SiMe3(NMe2) adsorbed on Ir(111), with a quarter layer of O in fcc hollows (2×2), coverage 0.98 per nm², reacted: split into SiC4H12N (on Ir and O) and CH3 (on O), 1 Si-C bond opened
functional: rev-vdW-DF2
remark: not checked against measurements; other products may be lower
reactive adsorption energy from the gas (negative if exothermic): -1.83 eV

CH3CCH on the Si-terminated IrSi(011) surface (axes b < a < c)
functional: r2SCAN+rVV10//rev-vdW-DF2
remark: the same calculation in rev-vdW-DF2 missed its lab check on binding energies
ΔG_ads (harmonic approximation, 200 °C, 10 Pa): -1.18 eV
ΔG_ads (harmonic approximation, 300 °C, 10 Pa): -0.90 eV
ΔG_ads (harmonic approximation, 400 °C, 10 Pa): -0.63 eV

Ru(acac)3 adsorbed on Mo(110), with half a layer of O in threefold hollows (2×1), coverage 0.55 per nm², intact
functional: r2SCAN+rVV10
remark: partly dissociated, with a bond stretched by over 18%
shortest O(adsorbate)-Mo(surface) bond length: 2.21 angstrom
shortest Ru(adsorbate)-O(surface) bond length: 2.08 angstrom
largest-magnitude change in Ru-O bond length on adsorption (signed): 1.451 angstrom
largest-magnitude change in C-O bond length on adsorption (signed): 0.048 angstrom
maximum change in C–C bond length upon adsorption: -0.022 angstrom

amorphous In-Ga-Zn-O (In:Ga:Zn = 1:3:6), O atom (bonded to 1 Ga and 3 Zn; 3.94 Å from the defect) at interstitial H (charge -1; as a hydroxyl; nearest metals Zn at 2.4 Å, Zn at 2.5 Å, Zn at 2.6 Å, Ga at 2.6 Å and Zn at 3.0 Å)
functional: DFT (r2SCAN)
remark: such values missed their lab check; a learned potential made the glass; metals trap two of the electrons, and in HSE06 such forms are almost never as stable as charge +1; includes a lasting rearrangement of the glass
¹⁷O C_Q: 1.59 MHz
electric field gradient asymmetry parameter: 0.35

fluorinated β-Ga2O3(010) with 11.6 F/nm², ligand transfer F* + Al(C2H5)3 → C2H5* + AlF(C2H5)2, which hands C2H5 to a top Ga atom (originally bonded to 3 F and 2 O), 1.37 nm^2 surface supercell
functional: r2SCAN+rVV10
remark: the surface is metastable, as it has a lower form
length of the C–Ga bond formed in the reaction, in the product geometry: 1.94 angstrom

interstitial H in amorphous In-Ga-Zn oxide (In:Ga:Zn = 2:1:1)
functional: HISS
remark: a learned potential made the glass; not checked against measurements; in r2SCAN it would probably ionise first at some sites
site-to-site standard deviation of the lowest H hopping barrier, metal-to-metal hops, q = -1: 0.33 eV

bare C54-TiSi2(001), reaction [C6H6N]* + MoCl5 → Cl* + [C6H6N]MoCl4 at a full inhibitor layer of aniline (bound by aniline → C6H6N* + H*; 4.5 per nm²), 1.57 nm² cell
functional: rev-vdW-DF2//r2SCAN+rVV10
remark: not checked against measurements; the slab has a lower form
reaction energy with the products still adsorbed, referenced to the separated reactants: 1.11 eV
ΔEr for non-interacting reactants going to non-interacting products: -0.63 eV

In–As bond scission in In(OH)2(H2O)-AsH2, a molecular model of InAs, via acidic hydrolysis with H3O⁺ in water, extra explicit H2O: 3, etchant: 1 mol/L, reaction type: hydrolysis
functional: ωB97M-V/SMD//B3LYP-D4
remark: this method missed its lab check; the metal has fewer neighbors than in many solids, so may react far more easily than its film; the metal may hold too few waters; ωB97M-V's barriers on metals are below measured ones
Gibbs free energy of activation ΔG‡ at 25 °C for the greatest climb from the reactants or any previously reached minimum: 105.7 kJ/mol
log₁₀(k_TST/s⁻¹) per bond (25 °C, [etchant] = 1 M): -5.7

clean Ru(0001) surface, Ti atom (in C6H18N3Ti; bonded to 3 N, and to 3 Ru of the surface) of the adsorbed product of the step Ti(NMe2)4 → Ti(NMe2)3* + NMe2*, adsorbate coverage of 0.99 per nm²
functional: r2SCAN ΔSCF on r2SCAN+rVV10 geometries
remark: its lab check passed, but had no case like this; its calibration, in a metal, may not carry over; the product may have lower forms; less sure for a transition metal in a compound
Ti 2p3/2 binding energy (referenced to the Fermi level, calibrated to one measured line): 454.59 eV

N(Si)2 dangling-bond defect near the interfaces of Si3N4 with the polar faces of GaN, a-Si3N4/GaN(000-1) N-face, interface 2, 3.4 Å into the a-Si3N4
functional: TASK
remark: one site in one model; one charge is only metastable; the glass itself may hold the carrier; the defect moves or rebonds away from this site; the same calculation in HSE06 missed its lab check
ε(+1/0) − E_VBM, GaN: 0.25 eV

gas-phase dissociation HiPr-fmd → iPr-fmd + H, parent molecule: N,N'-diisopropylformamidine
functional: B2GP-PLYP-D3(BJ)//ωB97X-D3(BJ)
remark: not checked against measurements
bond dissociation energy at 0 K: 4.11 eV

monoclinic (P21/c) HfO2 with Si on 3.12% of the cation sites, stress-free, one quasi-random Hf31SiO64 cell
functional: DFT-PBEsol
one third of the trace of the static dielectric tensor at fixed strain: 18.5
lowest principal static κ at fixed strain: 15.7
middle principal static relative permittivity at fixed strain: 18.8
greatest principal value of the static relative permittivity tensor at zero strain change: 21.1

one Ne atom on free-standing monolayer 1H-MoS2 with one Mo vacancy
functional: RPBE-D3(0) on r2SCAN+rVV10 geometries
remark: r2SCAN+rVV10 missed its lab check on the few such cases measured
energy of the physisorbed state relative to the separated adsorbate and surface: -0.035 eV
E_ads at the in-pore minimum (free-gas reference, negative if exothermic): 1.96 eV

h-BN-like AlN with 50% Sc substitution on the cation sublattice, layers constrained to be planar, pinned to the wurtzite polymorph's (0001) surface mesh, biaxial in-plane strain of -2%, cation disorder from a single Al24Sc24N48 SQS
functional: r2SCAN+rVV10
remark: not checked against measurements
relative energy (wurtzite film = 0): 181.2 meV per formula unit

amorphous Ga-Zn oxide (Ga:Zn = 1:5), O atom (bonded to 4 Zn; 3.31 Å from the defect) at an O vacancy holding two H (charge +2; as one H on metal and a hydroxyl; the missing O was bonded to 4 Zn; nearest metals Zn at 2.1 Å, Zn at 2.2 Å, Zn at 2.3 Å, Zn at 2.8 Å and Zn at 3.7 Å)
functional: HSE06 on r2SCAN geometries
remark: such values missed their lab check; a learned potential made the glass
¹⁷O C_Q: 1.94 MHz

low-density a-InGaZnO4 (ρ = 5.24 g/cm³), In atom (bonded to 4 O; 3.73 Å from the defect) at an O vacancy holding one H (charge -1; as H on metal; the missing O was bonded to 2 In and 1 Zn; nearest metals In at 1.6 Å, In at 1.8 Å, Zn at 2.2 Å, Zn at 2.6 Å and In at 3.4 Å)
functional: HSE06 on r2SCAN geometries
remark: such values missed their lab check, which had only other elements; a learned potential made the glass; metals trap two of the electrons, and in HSE06 such forms are almost never as stable as charge +1
C_Q(¹¹⁵In): 282 MHz

fluorine incorporated in place of oxygen in an amorphous oxide of In, Ga and Zn in the atomic ratio 3:2:1, O site coordinated by one Ga (1.88 Å), one Zn (1.98 Å) and two In (2.36, 2.58 Å) in the pristine host, Fermi level at CBM, relative to ½F2 and ½O2
functional: DD-PBE0
remark: a learned potential made the glass; not checked against measurements; one site in one model; includes a lasting rearrangement of the glass
ΔEf (charge -1): 0.02 eV

amorphous In-Ga-Zn-O (In:Ga:Zn = 1:3:2), O atom (bonded to 1 Ga and 2 Zn; 3.90 Å from the defect) at an O vacancy holding one H (charge -1; as H on metal; the missing O was bonded to 1 In and 3 Ga; nearest metals Ga at 1.8 Å, Ga at 2.2 Å, In at 2.2 Å, Ga at 2.4 Å and Ga at 3.0 Å)
functional: LAK on r2SCAN geometries
remark: such values missed their lab check; a learned potential made the glass; metals trap two of the electrons, and in HSE06 such forms are almost never as stable as charge +1; includes a lasting rearrangement of the glass
¹⁷O C_Q: 5.26 MHz

wurtzite gallium nitride [P63mc, No. 186], Fe-for-Ga substitution, charge -1, spin 2, about Cs symmetry, nucleus: Ga with 4 N at 1.90 to 1.96 Å, 3.19 Å from the atom with the most spin, mean of 2 alike
functional: DD-PBE0 on HSE06 geometries
remark: the isotropic part lacks core polarization
gallium-69 contact hyperfine constant: 3.40 MHz
anisotropic part (A∥ − a_iso)/2 of the ⁶⁹Ga hyperfine interaction: 0.49 MHz

NiAl (nickel monoaluminide) [Pm-3m, No. 221], Mg-for-Al substitution, chemical-potential range limited by precipitation of the pure elements or by vacancies forming spontaneously, without other compounds as competing phases
functional: PBEsol on r2SCAN geometries
remark: not checked against measurements
E_sol(Mg), Ni-rich, μ_Mg = E_bulk(Mg): -0.33 eV
E_sol(Mg), Al-rich, μ_Mg = E_bulk(Mg): 0.79 eV

amorphous In-Ga-Zn oxide (In:Ga:Zn = 5:1:6), O atom (bonded to 2 In and 2 Zn; 3.94 Å from the defect) at interstitial H (charge +1; as a hydroxyl; nearest metals Zn at 2.6 Å, Zn at 2.6 Å, In at 2.6 Å, Zn at 2.8 Å and Zn at 2.8 Å)
functional: LAK on r2SCAN geometries
remark: such values missed their lab check; a learned potential made the glass; includes a lasting rearrangement of the glass
¹⁷O C_Q: -1.87 MHz

zinc blende SiGe, Br in an interstitial position, ordered phase of the alloy, lowest-energy point on the hopping path
functional: DFT-PBEsol
remark: a rival form or path lies close; not checked against measurements
relaxation volume in charge state +1 with the Fermi level at the valence band maximum: 26.4 Å^3
relaxation volume in charge state +1 with the Fermi level at the conduction band minimum: 23.3 Å^3

rutile TiO2/HfO2 (100) superlattice, 2 and 2 cation planes in turn, stress-free, space group Pc, the ideal rutile cell's axes, single domain at 0 K and fixed strain
functional: DFT (LDA)
remark: the same calculation in r2SCAN+rVV10 missed its lab check; the cell is polar, so this may be a frozen ferroelectric's response; undoped rutile TiO2 comes out much too soft
secant permittivity along the layer normal between ±1 MV/cm: 37.6
induced polarization perpendicular to the layers at E = 1 MV/cm: 3.24 μC cm⁻²
Wst (1 MV/cm, E ⊥ layers): 1.62 J/cm³

the gas-phase dissociation Mg(NH2)(NEt2)⁺ → Mg(NEt2)⁺ (rearranged) + NH2
functional: ωB97M-V//ωB97X-D3(BJ)
remark: not checked against measurements
dissociation energy D_0: 3.12 eV

aqueous cleavage of the Al-O bond of Al(OH)2(H2O)-OSi(OH)3 (a cluster model of a silicate of Al) by acid hydrolysis with H3O⁺, extra explicit H2O: 3, etchant: 1 mol/L, reaction type: hydrolysis
functional: LC-ωPBE-D3(BJ)/SMD//B3LYP-D4
remark: this method missed its lab check; includes the metal's uptake of water; the metal may hold too few waters; forms with a further bridge, which can be much lower, were left out
Gibbs energy change ΔG for forming the prereaction complex from the separated reactants at 25 °C: -12.4 kJ/mol
free energy change from the separate reactants to the Al-O bond-breaking transition state at 25 °C: 25.3 kJ/mol
ΔG of the product complex vs. separated reactants (25 °C): 8.5 kJ/mol

CuAl [C2/m, No. 12], Ti-for-Al substitution, Al(4i) site with dNN = 2.50 Å (to Cu), cell angle β = 125°
functional: RPBE
remark: not checked against measurements
formation energy relative to the most stable Ti site in the extreme Cu-rich limit, where a native defect has zero formation energy: 0.18 eV
formation energy relative to the most stable Ti site in the extreme Al-rich limit, where a native defect has zero formation energy: 0.70 eV
relative formation energy of Ti (most stable site = 0) at chemical potentials midway between the two limits: 0.30 eV

Ge (Fd-3m) with Te on 3.12% of the Ge sites (1.4×10²¹ cm⁻³), periodic array of neutral dopants, at the undoped r2SCAN lattice, no spin-orbit coupling, conduction band edge taken at L
functional: HSE06 on r2SCAN geometries
remark: not checked against measurements
M_rms·V_cell for dopant scattering of electrons (q = 1.11 Å⁻¹, states 0.03 eV from Ec): 81 eV Å³

gaseous SiI(OMe)3, name: iodotrimethoxysilane
functional: ωB97M-V without VV10//ωB97X-D3(BJ)
net dipole moment: 0.37 D

3R-molybdenum disulphide [R3m, No. 160], Na-for-Mo substitution
functional: hybrid DFT (HSE06)
ZPL energy for hole capture by the -2 charge state: 0.75 eV
Franck-Condon shift dFC for capture of a hole by a center of charge -2: 0.03 eV
PL peak position for radiative hole capture by the -2 charge state: 0.71 eV
FWHM at 300 K of the luminescence from hole capture by a centre of charge -2: 0.10 eV

YIrSn [Pnma, No. 62], relaxed using the r2SCAN functional, b the shortest axis and c the longest
functional: r2SCAN + spin-orbit coupling + Boltzmann transport with a constant mean free path
remark: the same calculation in r2SCAN missed its lab check; a component's sign depends on the scattering that is assumed; so anisotropic that a polycrystal's value can lie far from the mean
ordinary RH at 295 K (H ∥ a, low-field limit, negative if electron-like): 4.19 ×10⁻¹⁰ m³/C
low-field Hall coefficient R0 for H ∥ b at T = 295 K: -0.920 ×10⁻¹⁰ m³/C
RH (ordinary, B → 0, B ∥ c, T = 295 K, negative if electron-like): 0.633 ×10⁻¹⁰ m³/C
orientationally averaged weak-field ordinary Hall coefficient at 295 K: 1.30 ×10⁻¹⁰ m³/C

beta-silicon nitride [P63/m, No. 176], Y-for-Si substitution, total spin moment of 1 μB in the -2 charge state and 0 μB in the -3 charge state, with a metastable structure in the -2 charge state
functional: HISS
remark: one charge is never the lowest (negative U); such values missed their lab check
Franck–Condon energy EFC in final charge state -2, from the ground-state geometry of initial charge state -3: 2.05 eV
S (q = -2, from the q = -3 geometry): 46
effective phonon energy ħΩ in charge state -2, along the -2/-3 configuration coordinate: 42 meV
Franck–Condon energy EFC in final charge state -3, from the ground-state geometry of initial charge state -2: 1.90 eV
S (q = -3, from the q = -2 geometry): 45
effective phonon energy ħΩ in charge state -3, along the -2/-3 configuration coordinate: 39 meV

SiO2 in a low-density amorphous state, one triplet O2 molecule, at the minimum-energy site of one simulation cell, centre 3.14 Å from the closest atom of the guest-free glass, closest contact O···O = 3.15 Å
functional: r2SCAN on r2SCAN+rVV10 geometries
remark: not checked against measurements; the glass is a bond-switching model; the search can miss sites where the gas takes an electron or reacts
energy of solution from the gas phase (negative if energetically favourable): -0.09 eV